Calculations on a Ga atom (neighbours O at 1.83, 1.85 and 1.87 Å; H at 1.60 Å; nearest metal Zn at 2.89 Å; 1.6 Å from the defect) at an O vacancy holding one H (charge +1; as H on metal; the missing O was bonded to 1 In and 2 Ga; nearest metals Ga at 1.7 Å, In at 2.2 Å, Ga at 2.5 Å, Zn at 3.0 Å and Ga at 3.5 Å) in amorphous InGaZnO4 of low density (5.53 g/cm³) with r2SCAN (remark: not checked against measurements; a learned potential made the glass; without the cell's charged background, about 0.2 eV higher per unit of positive charge; with the core hole its sign may differ) yield a Ga 1s BE shift (initial state only) vs. mean Ga BE of the defect-free film of 0.27 eV and a defect-induced initial-state shift in the Ga 1s binding energy of the same atom of 0.41 eV.
Calculations on a Ga atom (bonded to 5 O; 3.05 Å from the defect) at an O vacancy (charge 0; the missing O was bonded to 2 Ga; nearest metals Ga at 1.3 Å, Ga at 1.6 Å, Ga at 3.0 Å, Ga at 3.5 Å and Ga at 3.7 Å) in a-Ga2O3 with r2SCAN (remark: not checked against measurements; a learned potential made the glass; includes a lasting rearrangement of the glass; with the core hole its sign may differ) yield a Ga 1s BE shift (initial state only) vs. mean Ga BE of the defect-free film of -0.06 eV and a defect-induced initial-state shift in the Ga 1s binding energy of the same atom of -0.14 eV.
Calculations on a Ga atom (bonded to 4 O; 3.59 Å from the defect) at an O vacancy (charge 0; the missing O was bonded to 3 In and 1 Zn; nearest metals In at 1.9 Å, In at 2.0 Å, In at 2.4 Å, Zn at 2.7 Å and Ga at 3.6 Å) in amorphous oxide with a metal composition of In:Ga:Zn = 4:1:1 with r2SCAN (remark: not checked against measurements; a learned potential made the glass; it may ionize in a larger cell; with the core hole its sign may differ) yield a Ga 1s BE shift (initial state only) vs. mean Ga BE of the defect-free film of -0.30 eV and a defect-induced initial-state shift in the Ga 1s binding energy of the same atom of 0.01 eV.
Calculations on a Ga atom (bonded to 4 O; 3.96 Å from the defect) at interstitial H (charge +1; as a hydroxyl; nearest metals Ga at 2.5 Å, Zn at 2.6 Å, Ga at 2.8 Å, Ga at 3.4 Å and Zn at 3.5 Å) in amorphous Ga-Zn oxide (Ga:Zn = 5:1) with r2SCAN (remark: not checked against measurements; a learned potential made the glass; includes a lasting rearrangement of the glass; without the cell's charged background, about 0.2 eV higher per unit of positive charge; with the core hole its sign may differ) yield a Ga 1s BE shift (initial state only) vs. mean Ga BE of the defect-free film of -0.12 eV and a defect-induced initial-state shift in the Ga 1s binding energy of the same atom of 0.07 eV.